trigonal CaMg$_2$P$_2$O$_8$ (P$\bar{3}$), temp. 600 K
functional: DFT (r2SCAN)
frequency at 50% cumulative lattice thermal conductivity for 100 nm grains: 93 cm^-1
frequency at 90% cumulative lattice thermal conductivity for 100 nm grains: 419 cm^-1

film of a-Nb$_{0.9}$Zr$_{0.1}$O$_{2.45}$ on single-layer WSe$_2$
functional: DFT (r2SCAN)
remark: a learned potential made the glass; this method failed its lab check
density ρ of the insulating film: 4.006 g/cc
electronic contribution to the insulator's dielectric constant: 4.202